DFT results

TeSe [P1], evaluated at temperature T = 300 K by r2SCAN+rVV10 -> frequency below which heat is carried (50%) 30 cm-1, frequency below which heat is carried (90%) 54 cm-1
orthorhombic SrHfO3 [Pnma], evaluated at temperature T = 600 K by DFT-r2SCAN -> frequency below which heat is carried (50%) 72 cm-1, frequency below which heat is carried (90%) 347 cm-1
half-Heusler FeZrTe, evaluated at temperature T = 300 K by DFT-r2SCAN -> frequency below which heat is carried (50%) 112 cm-1, frequency below which heat is carried (90%) 185 cm-1
Ti5Si4 [P41212], evaluated at temperature T = 300 K by DFT-r2SCAN -> frequency below which heat is carried (50%) 90 cm-1, frequency below which heat is carried (90%) 153 cm-1
Sr2Cu2TeO6Br2 [P21/c], at 300 K by DFT-r2SCAN -> frequency below which heat is carried (50%) 42 cm-1, frequency below which heat is carried (90%) 259 cm-1
CaY4Si3O13 [P63], at 300 K by DFT-r2SCAN -> frequency below which heat is carried (50%) 75 cm-1, frequency below which heat is carried (90%) 306 cm-1
WMo3Se8 [P-6m2], evaluated at temperature T = 300 K by r2SCAN+rVV10 -> frequency below which heat is carried (50%) 69 cm-1, frequency below which heat is carried (90%) 121 cm-1
Cr2GaC [P63/mmc], evaluated at temperature T = 600 K by DFT-r2SCAN -> frequency below which heat is carried (50%) 113 cm-1, frequency below which heat is carried (90%) 223 cm-1